Calculated properties

According to DFT-r2SCAN, Cu substituting for Ti at the Σ3 (112)[1-10] symmetric tilt grain boundary in rock-salt TiN (substituting on the most open Ti site, one solute atom per 0.88 nm²) (remark: not checked against measurements) has a segregation energy from a substitutional site in bulk TiN (negative if bound) of 0.01 eV.